## amorphous InGaZnO4 of low density (5.53 g/cm³), O atom (bonded to 3 Ga; 2.89 Å from the defect) at an O vacancy holding one H (charge +1; as H on metal; the missing O was bonded to 3 In and 1 Ga; nearest metals Ga at 1.9 Å, In at 2.5 Å, In at 2.5 Å, In at 2.6 Å and Ga at 3.3 Å)
DFT (r2SCAN) results
remark: such values missed their lab check; a learned potential made the glass
¹⁷O quadrupole coupling constant (C_Q): 6.03 MHz
quadrupolar asymmetry: 0.30